DFT results

CaPtGa in P-6m2, (11-20) surface, thickness t = 10.7 Å | MS-PBEl | work function Φ: 3.50 eV
Cd<sub>3</sub>HgS<sub>2</sub>Te<sub>2</sub> in R3m, phosphorus-on-tellurium substitution (PTe) (next to 1 Cd and 3 Hg), 1/8 substitution | DFT-r2SCAN | substitutional energy: 0.90 eV
CaYAu2Ga4 in Amm2, neutral Ga vacancy (site 1 of 2), 32-atom cell | DFT-r2SCAN | mean outward displacement of first-shell atoms from the defect site: -0.011 angstrom | largest displacement of a host atom: 0.199 angstrom
cubic double perovskite Sr<sub>2</sub>AlNbO<sub>6</sub>, platinum-on-niobium substitution (PtNb), 1/4 substitution | DFT-r2SCAN | unit-cell parameter a: 7.778 angstrom | average of the 6 shortest interatomic distances from the doping site: 1.978 angstrom | volumetric strain based on volume per atom: -0.440 %
FeCoNiB<sub>3</sub> in Cm, neutral nickel-site vacancy (VNi) (site 1 of 2), 36-atom simulation cell | DFT-r2SCAN | density of states N(E) averaged over approximately E<sub>F</sub> ± 0.4 eV: 0.396 states/eV per atom | spin polarisation in the vicinity of the Fermi level: -5.86 % | total spin magnetic moment of the cell: 8.79 μB | maximum local spin moment: 1.725 μB
CaZnO<sub>2</sub> in P3<sub>1</sub>21, (10-10) surface, thickness t = 11.0 Å | DFT-HSE06 | average distance from each atom to its closest neighbor: 1.978 angstrom | film thickness (nucleus to nucleus): 9.771 angstrom | minimum atomic pair distance r<sub>min</sub>: 1.815 angstrom
Zr<sub>3</sub>TaN<sub>4</sub> in R-3m, neutral zirconium on the tantalum site (ZrTa), 32 atoms per supercell, pure elements as reference | DFT-r2SCAN | energy of formation: -1.81 eV
La<sub>2</sub>Pd<sub>3</sub>Zn<sub>4</sub>Al in P-4m2, neutral palladium-site vacancy (VPd) (5-fold site), 30-atom simulation cell | DFT-r2SCAN | mean outward displacement of first-shell atoms from the defect site: -0.078 angstrom | largest displacement of a host atom: 0.378 angstrom
RuPtNi3Al3 in Amm2 | DFT-HSE06 | calculated energy band gap: 0.00 eV
HfZrW<sub>2</sub>C<sub>4</sub> in C2/m, (010) surface, thickness t = 7.9 Å | DFT-r2SCAN | work function Φ: 3.64 eV
HfNbTi<sub>2</sub>O<sub>8</sub> in Immm | r2SCAN+rVV10 | density of states N(E) averaged over approximately E<sub>F</sub> ± 0.4 eV: 0.286 states/eV per atom | spin polarisation in the vicinity of the Fermi level: 62.70 % | maximum local spin moment: 0.296 μB
SrScSb in P4/nmm, neutral Sr vacancy, 24-atom cell | MS-B86bl | density of states N(E) averaged over approximately E<sub>F</sub> ± 0.4 eV: 1.010 states/eV per atom
RuRh<sub>2</sub>Pt<sub>6</sub> in C2/m, (001) surface, thickness t = 7.8 Å | DFT-HSE06 (remark: doubtful: it includes the strain energy of another functional's geometry) | surface formation energy: 2.42 J/m²
Mg2CdZnO4 in Cmmm | DFT-PBEsol | cell volume per atom: 10.5 Å^3/atom
Ti<sub>4</sub>In<sub>2</sub>C in I4<sub>1</sub>/amd | BLYP | density of states N(E) averaged over approximately E<sub>F</sub> ± 0.4 eV: 0.823 states/eV per atom
Sc<sub>6</sub>GeS<sub>5</sub> in C2/m | DFT (LDA) (remark: doubtful: it includes the strain energy of another functional's geometry) | E<sub>form</sub>: -1.93 eV per atom